bcc Mo(110)/F/bcc Mo(110) junction with 3.6 F atoms per nm², bottom-up layer sequence, 0° between close-packed rows by GGA-PBEsol (remark: the same calculation in r2SCAN missed its lab check; an idealized interface) → work of separation (at the weakest cut) 4.27 J/m²
face-centred cubic Cu(111) / H / face-centred cubic Cu(111) stack with H at 3 × 10¹⁴ cm⁻², bottom-to-top order, close-packed directions parallel, both leads aligned by r²SCAN (remark: this method missed its lab check; an idealized interface) → work of separation (at the weakest cut) 2.77 J/m²